{"formula": "MoAs2", "sg": "#12", "case": "+3.6% shear strain between [001] and [010]", "xc": "LDA", "electronic density of states near the Fermi level (within about 0.2 eV) [states/eV per atom]": 0.331, "E(ε) − E(0) [meV atom⁻¹]": 5.194, "stress in shear [GPa]": 2.809}
{"formula": "SbBP2", "sg": "#164", "xc": "PBE+D3(BJ)", "calculated energy band gap [eV]": 0.00}
{"formula": "VNbO4", "sg": "#119", "xc": "PBEsol", "remark": "doubtful", "spin polarization ratio near the Fermi energy [%]": 89.72, "largest local magnetic moment (spin contribution) [μB]": 1.646}
{"formula": "HFeO2", "sg": "#2", "case": "at 4 GPa", "xc": "revTPSS", "remark": "doubtful", "hole conductivity effective mass (directional harmonic mean) [m0]": 2.335}
{"formula": "Mn3Fe5", "sg": "Cmm2", "case": "+2.25% shear strain between [100] and [001]", "xc": "PBEsol", "mean NN distance [Å]": 2.379, "shortest Mn–X distance (X in the first shell) [Å]": 2.337, "first-shell Mn bond distance (max.) [Å]": 2.459}
{"formula": "Ga2InN3", "sg": "#146", "case": "+1.6% uniaxial strain along [0001], other dimensions held", "xc": "PBEsol", "hole conductivity effective mass (directional harmonic mean) [m0]": 0.251, "E(ε) − E(0) [meV atom⁻¹]": 3.020, "σ (uniaxial, tension positive) [GPa]": 4.940}
{"formula": "Li3Ag3PAs", "sg": "#156", "case": "at 20 GPa", "xc": "PBE", "electronic density of states near the Fermi level (within about 0.2 eV) [states/eV per atom]": 0.083}
{"formula": "SnCdO2", "sg": "#99", "xc": "PBE+D3(BJ)", "hole conductivity effective mass (directional harmonic mean) [m0]": 0.686}
{"formula": "C15 ZrV2", "case": "-1.2% biaxial strain in the (001) plane", "xc": "PBEsol", "electronic density of states near the Fermi level (within about 0.2 eV) [states/eV per atom]": 1.846, "E(ε) − E(0) [meV atom⁻¹]": 1.433, "⟨σ_∥⟩ (tension positive) [GPa]": -1.095}
{"formula": "Ga3Al4PAs6", "sg": "#8", "case": "-2% biaxial strain in the (100) plane", "xc": "PBE", "first-shell As bond distance (max.) [Å]": 2.494, "relative change in the (100) interplanar spacing [%]": 1.085}
{"formula": "ordered Mg0.25Cd0.25Zn0.5Te", "sg": "#6", "xc": "PET-OMAD-S (machine-learned potential)", "enthalpy of formation [eV/atom]": -0.48}
{"formula": "Ba2N", "sg": "#166", "case": "at 2 GPa", "xc": "PBE", "unit-cell parameter a [Å]": 3.928, "lattice constant c [Å]": 21.78, "crystal density [g cm⁻³]": 4.940, "mean NN distance [Å]": 2.714, "shortest Ba–X distance (X in the first shell) [Å]": 2.714, "first-shell Ba bond distance (max.) [Å]": 2.714, "lab value": "Ba2N (R-3m) at ambient pressure: a = 4.029, c = 22.425 Å (293 K)"}
{"formula": "ZrSSe", "sg": "#156", "xc": "PBE+D3(BJ)", "crystal density [g cm⁻³]": 4.880, "mean NN distance [Å]": 2.595, "unit-cell parameter a [Å]": 3.680, "lattice constant c [Å]": 5.869, "mean Zr-site bond distance (CN = 6) [Å]": 2.618}
{"formula": "PtPdSi", "sg": "#216", "case": "-3% uniaxial strain along [001]", "xc": "rev-vdW-DF2", "electronic density of states near the Fermi level (within about 0.2 eV) [states/eV per atom]": 0.405, "average v_F [10⁵ m/s]": 7.299, "E(ε) − E(0) [meV atom⁻¹]": 2.000, "σ (uniaxial, tension positive) [GPa]": -3.807}
{"formula": "CsSrCl3", "sg": "#1", "xc": "LDA", "hole conductivity effective mass (directional harmonic mean) [m0]": 2.076}
{"formula": "ordered PbHf0.5Ti0.5O3", "sg": "#25", "xc": "PBEsol", "V/N [Å³ per atom]": 13.3}